Computed values

At the HSE12 level, the hexagonal AgF (10-10) surface (P6_3/mmc) (13.2 Å film) (remark: doubtful: it includes the strain energy of another functional's geometry) shows a surface energy of 0.3 J/m2.